First-principles data

- AlIn3N4(11-20) surface in R-3m, 4.8 Å film: vdW-DF3-opt1 calculated band gap Eg 0.00 eV